Computed values

At the PBE+D3 level, ordered Al₀.₂₅In₀.₅Ga₀.₂₅As (P-42m) shows a formation energy referenced to the P-43m phases of In₃GaAs₄ and Al₃GaAs₄ of 8.325 meV atom⁻¹.